DFT results

Task: estimate the rev-vdW-DF2 result for an individual boron atom on otherwise adsorbate-free W<sub>2</sub>N(001) with a tetragonal β-Mo<sub>2</sub>N-type lattice (remark: the adatom is metastable, as it's lower once it enters or rearranges the surface; the surface is metastable, as it has a lower form).
Answer: nearest-neighbor W distance at the lowest-energy site 2.17 angstrom, adatom z coordinate at its ground-state site, with the clean surface's topmost atom at z = 0 0.44 angstrom, Bader charge at the lowest-energy site -0.84 e and absolute Hirshfeld spin moment of the adatom at its most stable site 0.00 Bohr magnetons

Task: estimate the DFT-PBEsol result for the band of the bend of CH bonded to two C and W (the 5th highest in wavenumber of 7 such; one mode per cell) at the reacting site after the step aniline → NHPh* + H* (aniline dissociates at a bond to H) on clean W(110) (1.1 nm² per periodic cell) (remark: not checked against measurements; the product may have lower forms).
Answer: surface-normal component of the infrared intensity per cell 4.9 km/mol